First-principles data

formula & space group & case & method & longitudinal modulus used as AMSET input [GPa] \\
\hline
ZrSnO4 & Cmmm & temperature: 300, carriers: electrons, doping: 19 & DFT (r2SCAN) & 340 \\
K2AuP & Cmcm & - & strained cells' stresses (r²SCAN) & 40 \\
In3LaS6 & P2_1/m, No. 11 & - & strained cells' stresses (r²SCAN+rVV10) & 112 \\
Al2Cu2SeTe3 & C2, No. 5 & - & strained cells' stresses (r²SCAN+rVV10) & 99 \\
zinc blende AlP & F-43m, No. 216 & - & strained cells' stresses (r²SCAN+rVV10) & 160 \\
BaLaGa3O7 & Cmm2 & - & strained cells' stresses (r²SCAN) & 165 \\
B1 ClLi & - & - & strained cells' stresses (r²SCAN) & 67 \\
Ge3Mg2O8 & C2/m, No. 12 & - & strained cells' stresses (r²SCAN) & 248 \\